DFT results

Co1 Fe4 Si1 (space group P4/mmm, tetragonal) / r2SCAN / net spin moment 0.00 μ_B/atom
In2 S3 (space group I4<sub>1</sub>/amd, tetragonal) / r2SCAN / net spin moment 0.00 μ_B/atom
Bi2 Sc3 Te1 (space group C2/m, monoclinic) / r2SCAN+rVV10 / net spin moment 0.00 μ_B/atom
H1 Nb1 Te2 (space group R3m, rhombohedral) / optB86b-vdW / net spin moment 0.00 μ_B/atom